At the r2SCAN meta-GGA level, the (101) surface of Y5MgCu4 (space group P4/mmm) (ending in Cu over Y and Cu) shows a surface relaxation Δz of the outer Cu atoms (relative to the slab center, outward positive) of -0.22 Å.

At the r2SCAN meta-GGA level, a (110) slab of orthorhombic SrZn2 intermetallic (space group Imma, no. 74) (terminated by half a plane of Sr, with Zn beneath) shows a surface relaxation Δz of the outer Sr atoms (relative to the slab center, outward positive) of 0.05 Å.

According to r2SCAN meta-GGA, a (110) slab of tetragonal yttrium iron gallium carbide Y2FeGaC (space group P4/mmm, no. 123) (terminated by half a plane of Y, with FeGaC beneath) has a surface relaxation Δz of the outer Y atoms (relative to the slab center, outward positive) of -0.14 Å.

According to r2SCAN meta-GGA, a (100) slab of cassiterite (stannic oxide) (O-terminated, with Sn beneath) has a surface relaxation Δz of the outer O atoms (relative to the slab center, outward positive) of 0.13 Å.